Simulation summary

monoclinic Cd2ZnSe3 (No. 9) was studied in r2SCAN+rVV10, where its lattice thermal conductivity in its best direction at 300 K by the Boltzmann equation in r2SCAN equals 4.46 W/(m K).
monoclinic MgSb2Se4 (No. 12) (temperature: 300) was studied in r2SCAN+rVV10, where its lattice thermal conductivity in its best direction at 300 K by the Boltzmann equation in r2SCAN equals 2.95 W/(m K), its mean lattice thermal conductivity with one isotope of each element at 300 K by the Boltzmann equation in r2SCAN equals 1.61 W/(m K), its share of the heat-carrying phonons' scattering that is by four-phonon collisions at 300 K by the Boltzmann equation in r2SCAN equals 6.4 %, its free path beyond which half of the heat is carried at 300 K by the Boltzmann equation in r2SCAN equals 16.9 nm, its lattice thermal conductivity along a at 300 K by the Boltzmann equation in r2SCAN equals 1.29 W/(m K) and its lattice thermal conductivity along b at 300 K by the Boltzmann equation in r2SCAN equals 2.95 W/(m K).
Within r2SCAN, SrZnB2O5 (C2) is found to have a lattice thermal conductivity in its best direction at 300 K by the Boltzmann equation in r2SCAN of 4.16 W/(m K), a mean lattice thermal conductivity with one isotope of each element at 300 K by the Boltzmann equation in r2SCAN of 3.03 W/(m K), a share of the heat-carrying phonons' scattering that is by four-phonon collisions at 300 K by the Boltzmann equation in r2SCAN of 17.5 %, a free path beyond which half of the heat is carried at 300 K by the Boltzmann equation in r2SCAN of 22.0 nm, a lattice thermal conductivity along a at 300 K by the Boltzmann equation in r2SCAN of 4.15 W/(m K) and a lattice thermal conductivity along b at 300 K by the Boltzmann equation in r2SCAN of 2.70 W/(m K).
tetragonal Cu2BeSnS4 (No. 82) (temperature: 300) was studied in r2SCAN, where its lattice thermal conductivity in its best direction at 300 K by the Boltzmann equation in r2SCAN equals 6.97 W/(m K), its mean lattice thermal conductivity with one isotope of each element at 300 K by the Boltzmann equation in r2SCAN equals 7.01 W/(m K), its share of the heat-carrying phonons' scattering that is by four-phonon collisions at 300 K by the Boltzmann equation in r2SCAN equals 13.2 %, its free path beyond which half of the heat is carried at 300 K by the Boltzmann equation in r2SCAN equals 134.5 nm, its lattice thermal conductivity along a at 300 K by the Boltzmann equation in r2SCAN equals 6.91 W/(m K) and its lattice thermal conductivity along b at 300 K by the Boltzmann equation in r2SCAN equals 6.91 W/(m K).
tetragonal MgCdZn2Te4 (No. 121) was studied in r2SCAN+rVV10, where its lattice thermal conductivity in its best direction at 300 K by the Boltzmann equation in r2SCAN equals 6.50 W/(m K).
Within r2SCAN, SrGa2As2 (P2/m) is found to have a lattice thermal conductivity in its best direction at 300 K by the Boltzmann equation in r2SCAN of 5.77 W/(m K).
Tb7RhI12 (R-3) was studied in r2SCAN, where its lattice thermal conductivity in its best direction at 300 K by the Boltzmann equation in r2SCAN equals 0.54 W/(m K).
Within r2SCAN+rVV10, rhombohedral CdAlSbS (No. 160) is found to have a lattice thermal conductivity in its best direction at 300 K by the Boltzmann equation in r2SCAN of 10.56 W/(m K).
Within r2SCAN, sillimanite (Al2SiO5) (No. 62) (temperature: 300) is found to have a lattice thermal conductivity in its best direction at 300 K by the Boltzmann equation in r2SCAN of 28.93 W/(m K), a mean lattice thermal conductivity with one isotope of each element at 300 K by the Boltzmann equation in r2SCAN of 19.02 W/(m K), a share of the heat-carrying phonons' scattering that is by four-phonon collisions at 300 K by the Boltzmann equation in r2SCAN of 7.9 %, a free path beyond which half of the heat is carried at 300 K by the Boltzmann equation in r2SCAN of 55.8 nm, a lattice thermal conductivity along a at 300 K by the Boltzmann equation in r2SCAN of 13.27 W/(m K) and a lattice thermal conductivity along b at 300 K by the Boltzmann equation in r2SCAN of 14.16 W/(m K). In the lab, Al2SiO5 (Pnma) shows a thermal conductivity of 9.11 W/(m K) (sillimanite, 298 K).
Within r2SCAN+rVV10, orthorhombic CdZn2Te3 (No. 44) (temperature: 300) is found to have a lattice thermal conductivity in its best direction at 300 K by the Boltzmann equation in r2SCAN of 7.50 W/(m K), a mean lattice thermal conductivity with one isotope of each element at 300 K by the Boltzmann equation in r2SCAN of 7.16 W/(m K), a share of the heat-carrying phonons' scattering that is by four-phonon collisions at 300 K by the Boltzmann equation in r2SCAN of 20.2 %, a free path beyond which half of the heat is carried at 300 K by the Boltzmann equation in r2SCAN of 165.3 nm, a lattice thermal conductivity along a at 300 K by the Boltzmann equation in r2SCAN of 7.50 W/(m K) and a lattice thermal conductivity along b at 300 K by the Boltzmann equation in r2SCAN of 6.53 W/(m K).
K2NiF4-type Ba2SnO4 was studied in r2SCAN, where its lattice thermal conductivity in its best direction at 300 K by the Boltzmann equation in r2SCAN equals 6.69 W/(m K).
Mg2GeO4 (Fd-3m) was studied in r2SCAN, where its lattice thermal conductivity in its best direction at 300 K by the Boltzmann equation in r2SCAN equals 34.30 W/(m K).
Within r2SCAN, CuAu-ordered AgInSe2 is found to have a lattice thermal conductivity in its best direction at 300 K by the Boltzmann equation in r2SCAN of 1.32 W/(m K).
Within r2SCAN+rVV10, rhombohedral Sr2SbBr (No. 166) is found to have a lattice thermal conductivity in its best direction at 300 K by the Boltzmann equation in r2SCAN of 0.95 W/(m K).
Within r2SCAN, tetragonal Ba3Sn2 (No. 127) (temperature: 300) (remark: without scattering by electrons or spins; metallic, and in good metals electrons carry most of the heat; the lattice part leaves out scattering by electrons, so may be too high) is found to have a lattice thermal conductivity in its best direction at 300 K by the Boltzmann equation in r2SCAN of 0.89 W/(m K), a mean lattice thermal conductivity with one isotope of each element at 300 K by the Boltzmann equation in r2SCAN of 0.89 W/(m K), a lattice thermal conductivity along a at 300 K by the Boltzmann equation in r2SCAN of 0.89 W/(m K), a lattice thermal conductivity along b at 300 K by the Boltzmann equation in r2SCAN of 0.89 W/(m K) and a lattice thermal conductivity along c at 300 K by the Boltzmann equation in r2SCAN of 0.87 W/(m K).
Within r2SCAN, trigonal BaZnO2 (No. 152) is found to have a lattice thermal conductivity in its best direction at 300 K by the Boltzmann equation in r2SCAN of 3.17 W/(m K) and a rise in the lattice thermal conductivity in r2SCAN at 300 K with one isotope of each element of 0.35 %.
Within r2SCAN, tetragonal Cu2InGaTe4 (No. 121) (temperature: 300) is found to have a lattice thermal conductivity in its best direction at 300 K by the Boltzmann equation in r2SCAN of 9.33 W/(m K), a mean lattice thermal conductivity with one isotope of each element at 300 K by the Boltzmann equation in r2SCAN of 8.84 W/(m K), a share of the heat-carrying phonons' scattering that is by four-phonon collisions at 300 K by the Boltzmann equation in r2SCAN of 16.0 %, a free path beyond which half of the heat is carried at 300 K by the Boltzmann equation in r2SCAN of 147.6 nm, a lattice thermal conductivity along a at 300 K by the Boltzmann equation in r2SCAN of 9.33 W/(m K) and a lattice thermal conductivity along b at 300 K by the Boltzmann equation in r2SCAN of 9.33 W/(m K).
Within r2SCAN, pyrochlore Y2Ge2O7 is found to have a lattice thermal conductivity in its best direction at 300 K by the Boltzmann equation in r2SCAN of 7.61 W/(m K).
CeHf7O16 (P1) was studied in r2SCAN, where its lattice thermal conductivity in its best direction at 300 K by the Boltzmann equation in r2SCAN equals 6.45 W/(m K).
NaInSe2 (R-3m) was studied in r2SCAN, where its lattice thermal conductivity in its best direction at 300 K by the Boltzmann equation in r2SCAN equals 2.31 W/(m K).
Within r2SCAN+rVV10, monoclinic Be5Te3Se2 (No. 5) (temperature: 300) is found to have a lattice thermal conductivity in its best direction at 300 K by the Boltzmann equation in r2SCAN of 38.36 W/(m K), a mean lattice thermal conductivity with one isotope of each element at 300 K by the Boltzmann equation in r2SCAN of 53.23 W/(m K), a share of the heat-carrying phonons' scattering that is by four-phonon collisions at 300 K by the Boltzmann equation in r2SCAN of 5.5 %, a free path beyond which half of the heat is carried at 300 K by the Boltzmann equation in r2SCAN of 195.4 nm, a lattice thermal conductivity along a at 300 K by the Boltzmann equation in r2SCAN of 38.35 W/(m K) and a lattice thermal conductivity along b at 300 K by the Boltzmann equation in r2SCAN of 35.78 W/(m K).
Within r2SCAN+rVV10, MgAl2S4 (R-3m) is found to have a lattice thermal conductivity in its best direction at 300 K by the Boltzmann equation in r2SCAN of 25.32 W/(m K).
Within r2SCAN+rVV10, trigonal Mo2SeS3 (No. 156) is found to have a lattice thermal conductivity in its best direction at 300 K by the Boltzmann equation in r2SCAN of 82.01 W/(m K) and a rise in the lattice thermal conductivity in r2SCAN with dispersion forces at 300 K with one isotope of each element of 16.1 %.
monoclinic Cs2Ti2O5 (No. 12) was studied in r2SCAN, where its lattice thermal conductivity in its best direction at 300 K by the Boltzmann equation in r2SCAN equals 3.44 W/(m K).
Within r2SCAN+rVV10, tetragonal MgHgCd2Te4 (No. 121) is found to have a lattice thermal conductivity in its best direction at 300 K by the Boltzmann equation in r2SCAN of 1.32 W/(m K).
trigonal BaBi2O6 (No. 162) was studied in r2SCAN+rVV10, where its lattice thermal conductivity in its best direction at 300 K by the Boltzmann equation in r2SCAN equals 4.89 W/(m K).
half-Heusler TiNiSn was studied in r2SCAN+rVV10, where its lattice thermal conductivity in its best direction at 300 K by the Boltzmann equation in r2SCAN equals 18.60 W/(m K).
Within r2SCAN, orthorhombic TbBS3 (No. 33) is found to have a lattice thermal conductivity in its best direction at 300 K by the Boltzmann equation in r2SCAN of 2.22 W/(m K).
monoclinic Ge2Te3 (No. 5) (temperature: 300) was studied in r2SCAN+rVV10, where its lattice thermal conductivity in its best direction at 300 K by the Boltzmann equation in r2SCAN equals 0.57 W/(m K), its mean lattice thermal conductivity with one isotope of each element at 300 K by the Boltzmann equation in r2SCAN equals 0.49 W/(m K), its share of the heat-carrying phonons' scattering that is by four-phonon collisions at 300 K by the Boltzmann equation in r2SCAN equals 26.4 %, its free path beyond which half of the heat is carried at 300 K by the Boltzmann equation in r2SCAN equals 23.3 nm, its lattice thermal conductivity along a at 300 K by the Boltzmann equation in r2SCAN equals 0.56 W/(m K) and its lattice thermal conductivity along b at 300 K by the Boltzmann equation in r2SCAN equals 0.57 W/(m K).
monoclinic MgBe2Te3 (No. 9) was studied in r2SCAN+rVV10, where its lattice thermal conductivity in its best direction at 300 K by the Boltzmann equation in r2SCAN equals 16.03 W/(m K).
tetragonal Ga4SiSb2Te (No. 121) was studied in r2SCAN+rVV10, where its lattice thermal conductivity in its best direction at 300 K by the Boltzmann equation in r2SCAN equals 13.93 W/(m K).
tetragonal Cu2BeSnTe4 (No. 121) (temperature: 300) was studied in r2SCAN (remark: without scattering by electrons), where its lattice thermal conductivity in its best direction at 300 K by the Boltzmann equation in r2SCAN equals 11.98 W/(m K), its mean lattice thermal conductivity with one isotope of each element at 300 K by the Boltzmann equation in r2SCAN equals 11.67 W/(m K), its lattice thermal conductivity along a at 300 K by the Boltzmann equation in r2SCAN equals 11.98 W/(m K), its lattice thermal conductivity along b at 300 K by the Boltzmann equation in r2SCAN equals 11.98 W/(m K) and its lattice thermal conductivity along c at 300 K by the Boltzmann equation in r2SCAN equals 10.17 W/(m K).